Simulation summary

Task: estimate the rev-vdW-DF2 result for a bilayer of α-In2Se3-type Ga2Se3 (fourfold side down) on α-In2Se3-type Ga2Se3 (fourfold side up) midway between AcBbA BcCaB and AcBbA CaAbC stacking (sites lettered from the bottom, anions in capitals) (remark: not checked against measurements; sensitive to the choice of valence shells).
Answer: relative energy (AcBbA BcCaB stacking taken as zero) 15.51 meV per unit cell and vertical distance between the nearest atomic planes of adjacent layers 3.339 Å

Task: estimate the DD-PBE0 result for O_i in a-InGaZnO4 (quench rate 270 K/ps) (at a site where it rests at charge 0 as a peroxide ion, with O bonded to Zn at 2.02 Å, Ga at 2.06 Å, and O bonded to Ga at 1.98 Å, Zn at 2.03 Å) (remark: a learned potential made the glass; not checked against measurements, and a related check on crystals missed; a single hole may be bound too weakly; one site in one model; includes a lasting rearrangement of the glass).
Answer: acceptor level (0/1−) below Ec 1.53 eV, double acceptor level (1−/2−) below Ec 1.76 eV, acceptor level (0/1−) above Ev 2.09 eV and double acceptor level (1−/2−) above Ev 1.85 eV

Q: What does r2SCAN meta-GGA give for Sn in place of Ga with additional F near the interface of amorphous SiO2 atop amorphous InGaZnO4 in model 2 (2.5 Å into the amorphous InGaZnO4 from interface 1) (remark: one site in one model; shallow levels aren't counted)?
A: The thermodynamically stable charge state for all Fermi levels in the gap of amorphous InGaZnO4 is 0.00 e.

Q: What does PBEsol on rescaled r2SCAN geometries give for N trapped at a vacancy in V (Im-3m) (vacancies in equilibrium, under 1 bar each of NH3 and H2, if no compound forms) (remark: not checked against measurements; run without spin, though r2SCAN would give the crystal moments; a site further from the vacancy may bind it more)?
A: The log₁₀ ceq (dissolved N atoms per host atom, T = 100 °C) is -2.5.

Task: estimate the HSE06 on r2SCAN geometries result for an In atom (bonded to 6 O; 3.76 Å from the defect) at an O vacancy holding one H (charge +1; as H on metal; the missing O was bonded to 4 In; nearest metals In at 1.9 Å, In at 2.2 Å, In at 2.3 Å, In at 2.5 Å and In at 3.7 Å) in amorphous In2O3 (a-In2O3) (remark: such values missed their lab check, which had only other elements; a learned potential made the glass).
Answer: ¹¹⁵In nuclear quadrupole coupling constant (C_Q) 160 MHz

Task: estimate the r2SCAN with semicore states result for an O atom (bonded to 1 In and 2 Ga at 1.90 to 2.06 Å) in amorphous In-Ga-O with In:Ga = 2:1 (defect-free, quenched sample 2) (remark: such values missed their lab check; a learned potential made the glass).
Answer: ¹⁷O C_Q 4.72 MHz

Q: What does scalar-relativistic Hartree-Fock give for the Kr + Sn system (two neutral atoms in free space) (lowest electronic state found, head-on collision, by centre-of-mass energy) (remark: not checked against measurements)?
A: The apsis of the collision at 1000 eV is 0.682 Å and the apsis of the collision at 3000 eV is 0.4789 Å.

Task: estimate the ωB97M-V/SMD//B3LYP-D4 with no outer waters result for [Fe(NH2OH)(H2O)5]2+ (solvent: water) (octahedral, quintet, ligand bound by 1 O on N, protonated at amine N; ligand, in any protonation state: hydroxylamine).
Answer: Wiberg bond order from Fe to the ligand's O on N 0.28, WBI_min(Fe–OH2) 0.14 and maximum iron–water bond order (Wiberg) 0.15

Q: What does r2SCAN meta-GGA give for Au interstitial in hydrogenated amorphous silicon (a-Si:H, 10 at.% H) (charge 0, mean over cells' lowest sites) (remark: not checked against measurements; a learned potential made the glass; charge or spin leaves the guest in some cells; the glass settled further in some cells)?
A: The E_sol (ref. bulk Au) is -0.18 eV and the solution energy relative to a free Au atom is -3.60 eV.

Q: What does scalar-relativistic LDA give for an isolated pair of neutral Ne and Tc atoms (lowest electronic state found, relative to the separate atoms) (remark: not checked against measurements)?
A: The V(r = 1.1 Å) is 43.00 eV, the V(r = 1.2 Å) is 28.11 eV, the V(r = 1.3 Å) is 17.85 eV, the V(r = 1.4 Å) is 11.37 eV, the V(r = 1.5 Å) is 7.344 eV and the V(r = 1.6 Å) is 4.871 eV.

Q: What does r2SCAN+rVV10 give for a vacuum-separated ZrO2 (101) slab containing 8 cation planes and constructed from the non-centrosymmetric orthorhombic structure (space group Pca2_1) (polar axis c, with 1 NH3 taken up on each face per 37 Å² cell) (remark: not checked against measurements; it may have no barrier to the lower form; sensitive to the arrangement of H; only metastable; the k-mesh can miss a band edge)?
A: The ionization energy at the positive polar face is 4.43 eV, the ionization energy of the negative polar surface is 5.70 eV, the electron affinity (EA) on the face with positive polarisation charge is 1.69 eV, the χ (P⁻ surface) is 2.97 eV and the calculated Eg (counting any surface states) is 2.74 eV.

Q: What does ωB97M-V//PBE0-D3(BJ) give for the gas-phase reaction HfCl3(NHEt) → HfCl3(NH2) + C2H4 (remark: not checked against measurements)?
A: The enthalpy of activation at 298 K (one step) is 310.8 kJ/mol, the Δ‡G (one step, 298 K, 1 bar) is 310 kJ/mol, the Δ‡G (one step, 500 K, 1 bar) is 309 kJ/mol and the Δ‡G (one step, 700 K, 1 bar) is 307 kJ/mol.